First-principles data

zinc-blende GaP [F-43m], Cd on Ga's site, in its lowest form at each charge
functional: DFT (r2SCAN)
remark: not checked against measurements
diagonal component of the isotropic elastic dipole tensor, P_11 = P_22 = P_33 (charge state -1, E_F at VBM, positive for lattice expansion): 4.8 eV

zinc-blende AlAs [F-43m], vanadium (V, which isn't a vacancy) on Al's site, in its lowest form at each charge
functional: hybrid DFT (HSE06)
remark: not checked against measurements
isotropic elastic dipole in charge state 0 (positive for lattice expansion): 1.2 eV

zinc-blende ZnSe [F-43m], Ti on Zn's site, in its lowest form at each charge
functional: hybrid DFT (HSE06)
remark: not checked against measurements
isotropic elastic dipole in charge state 0 (positive for lattice expansion): 3.4 eV

zinc-blende GaAs [F-43m], Ru on Ga's site, in its lowest form at each charge
functional: DD-r2SCAN
diagonal component of the isotropic elastic dipole tensor, P_11 = P_22 = P_33 (charge state +1, E_F at VBM, positive for lattice expansion): -1.2 eV

cubic zinc(II) sulfide, tin substitutional on zinc, most stable geometry for each charge state
functional: DFT (r2SCAN)
remark: not checked against measurements
diagonal component of the isotropic elastic dipole tensor, P_11 = P_22 = P_33 (charge state +2, E_F at VBM, positive for lattice expansion): 9.7 eV